Task: estimate the HSE06+D3 result for a two-dimensional (2D) nanosheet of monoclinic CoAsO₄ (C2/m, no. 12) (4 layers thick).
Answer: ionization energy 9.48 eV

Task: estimate the PBEsol result for a two-dimensional (2D) nanosheet of WSTe.
Answer: ionization energy 5.00 eV

Q: What does r²SCAN give for orthorhombic InGaNAs(110) surface (Pmc2₁, no. 26) (d_slab = 16.4 Å)?
A: The ionization energy is 5.27 eV.

Task: estimate the TASK result for a two-dimensional (2D) nanosheet of monoclinic Bi₂Sb₂S₃Te₃ (Pm, no. 6) (thickness 1 layer).
Answer: ionization energy 5.40 eV

Task: estimate the rMGGAC result for a thin (010)-oriented layer of TlF (thallium fluoride) (≈9 Å thick, Tl → In substitution at the outermost Tl sites).
Answer: ionization energy 5.39 eV

Q: What does HSE06 give for the (100) surface of Mg2CuInS4 (I-42m) (14.0 Å film)?
A: The ionization energy is 5.77 eV.

Q: What does optPBE-vdW give for the (100) facet of tetragonal AlSb (aluminum antimonide) (P4₂/mnm, no. 136) (d_slab = 18.7 Å)?
A: The ionization energy is 5.26 eV.
Experiment gives AlSb (F-43m) an ionisation energy of 5.2 eV.

Q: What does r²SCAN give for the (010) facet of monoclinic AuGaS₂ (gold gallium sulfide) (Cc, no. 9) (d_slab = 12.6 Å)?
A: The ionization energy is 5.90 eV.